- bare α-Al2O3(0001), F atom (in F4W; bonded to W, and to Al of the surface; one of 2 alike) of the adsorbed product of the step WF5* → WF4* + F* (earlier: WF6 dissociates at its bond to F), coverage 0.73 per nm²: PBEsol ΔSCF on r²SCAN+rVV10 geometries (remark: its lab check passed, but had no case like this; the product may have lower forms) core-level F 1s binding energy (from the vacuum level of the adsorbate-free surface, calibrated to one measured line) 691.67 eV
- hydrogen-passivated Ge(100)-2×1 surface with a single H on every dimer atom, F atom (bonded to Ge of the surface; accepting an H bond from F) of reacted F2 (split into HF (with H from the slab, with no bond to the surface) and F (on Ge)), adsorption density 0.78 nm⁻²: PBEsol ΔSCF on r²SCAN+rVV10 geometries (remark: other products may be lower) core-level F 1s binding energy (from the vacuum level of the adsorbate-free surface, calibrated to one measured line) 689.37 eV